DFT results

| Formula | Space group | System | Method | Remark | Result |
|---|---|---|---|---|---|
| Ta5Ru | - | (010) film, about 14 Å thick ({110} on the underlying cubic axes) | MS-B86bl | - | density of states within about 0.2 eV of the Fermi level 0.849 states/eV per atom |
| Ca₆O₅F | #12 | - | SevenNet-0 (machine-learned potential) | - | lowest optical phonon at the zone centre (negative if imaginary) 145.1 cm⁻¹ |
| ZrIr₅P | #123 | Na_Zr, substituted fraction x = 1/4 | SG4 | doubtful: it includes the strain energy of another functional's geometry | substitution energy 6.24 eV |
| Pb₃Sn₂Se₂Te₃ | #160 | (11-20) face, slab thickness = 4.4 Å | HSE06 | - | electron affinity 3.30 eV |